{"formula": "R8 Si", "xc": "PET-OMat-S (machine-learned potential)", "relative energy ΔE vs. the lonsdaleite-type polymorph [meV atom⁻¹]": 163.8}
{"formula": "R8 Ge", "xc": "DFT (PBE)", "remark": "doubtful: it includes the strain energy of another functional's geometry", "relative energy ΔE vs. the lonsdaleite-type polymorph [meV atom⁻¹]": 128.8}